Calculations on orthorhombic RuCoPtNi (Pmmm) with PBEsol yield an enthalpy of formation of 0.1 eV per atom. With PET-OMat-S (machine-learned potential), we obtain for In4GaSb5 (Cm) an enthalpy of formation of -0.1 eV per atom. With revTPSS, we obtain for BaAl2ZrO6 (I-42m) an enthalpy of formation of -3.0 eV per atom. Calculations on hexagonal La2YAlO6 (P-6m2) with MACE-MPA-0 (machine-learned potential) yield an enthalpy of formation of -3.4 eV per atom. With PBE, we obtain for monoclinic Li2TaNbO6 (C2/c) (remark: doubtful: it includes the strain energy of another functional's geometry) an enthalpy of formation of -2.6 eV per atom. With WC, we obtain for monoclinic HfZr3O8 (P2) (remark: doubtful: it includes the strain energy of another functional's geometry) an enthalpy of formation of -3.5 eV per atom. Calculations on tetragonal Pt6GaPb (P4/mmm) with PBE yield an enthalpy of formation of -0.3 eV per atom. With PBEsol, we obtain for orthorhombic InHgO (Cmme) (remark: doubtful: it includes the strain energy of another functional's geometry) an enthalpy of formation of -0.1 eV per atom. With PET-OMAD-S (machine-learned potential), we obtain for Ge6SSe2Te3 (C2) an enthalpy of formation of -0.2 eV per atom. Calculations on cubic SrTiO3 (Pm-3m) with PBE yield an enthalpy of formation of -3.2 eV per atom. As measured, it has a formation enthalpy of -1684 kJ/mol, or -3.491 eV/atom (cubic). Calculations on NbMo3N4 (P-3m1) with r2SCAN (remark: doubtful: it includes the strain energy of another functional's geometry) yield an enthalpy of formation of -0.6 eV per atom. Calculations on orthorhombic CoNiGeSi (Pmn2_1) with revPBE yield an enthalpy of formation of -0.3 eV per atom.